Computed values

Crystal; Symmetry; Functional; Result
AgRhTe4; P2/m; r2SCAN+rVV10; "Ag 4d projected DOS at the Fermi level (states/eV per Ag atom) 0.12; Rh 4d projected DOS at the Fermi level (states/eV per Rh atom) 0.28; Te 5s projected DOS at the Fermi level (states/eV per Te atom) 0.015; Te 5p projected DOS at the Fermi level (states/eV per Te atom) 0.37"
In3La2Zn; Cm; r2SCAN; "elastic stiffness constant C44 45.7 GPa; elastic stiffness constant C55 25.9 GPa; elastic stiffness constant C66 46.2 GPa; elastic stiffness constant C15 3.2 GPa; elastic stiffness constant C25 3.1 GPa; elastic stiffness constant C35 5.8 GPa"
IrNi2Rh9; P4/mmm; r2SCAN; "Ni 3d projected DOS at the Fermi level (states/eV per Ni atom) 0.80; Rh 4d projected DOS at the Fermi level (states/eV per Rh atom) 0.97; Ir 5d projected DOS at the Fermi level (states/eV per Ir atom) 1.05"
AgBaTe3Y; Cmcm; r2SCAN+rVV10; "linear pressure coefficient of E_g -52.5 meV/GPa; calculated slope of E_g versus the natural logarithm of volume 2.12 eV; calculated slope of the minimum direct gap vs. ln(V/V_0) 0.96 eV; bulk modulus B 40.4 GPa"
Pd3Sb; Pmmn; r2SCAN; "Re(ε) at 633 nm -3.6; imaginary part of the dielectric constant at a wavelength of 633 nm 16"
Rb2Fe2O(AsO4)2; Pnma; r2SCAN+U; "nearest-neighbour bond length d(As–O) 1.65 Å; nearest-neighbour bond length d(Fe–O) 1.92 Å; nearest-neighbour bond length d(Rb–O) 2.70 Å"
ClReTh; P-3m1; r2SCAN+rVV10; DOS at the Fermi level (SOC included) 0.49 per eV per atom
BiSc6Se3Si2; C2/m; r2SCAN; "ω_p 2.93 eV; square root of the mean-square Fermi velocity 5.48 ×10⁵ m/s; resistivity–mean free path product (ρλ) 32.5 ×10⁻¹⁶ Ω m²; minimum plasma frequency 2.62 eV; highest plasma frequency ω_p in any direction 3.28 eV; ρλ product along the best axis 26.9 ×10⁻¹⁶ Ω m²"